Calculated properties

[r²SCAN] As₄BaCa₃Ti (P-43n): mass density = 3.96 g/cm3, signed distance to the hull of all other phases (positive above) = 25 meV/atom, energy of cohesion = 4.02 eV/atom
[r²SCAN] GaSi₃ (P3): mass density = 3.13 g/cm3, signed distance to the hull of all other phases (positive above) = 30 meV/atom, energy of cohesion = 4.18 eV/atom, electronic density of states at the Fermi level N(E_F) = 0.06 per eV per atom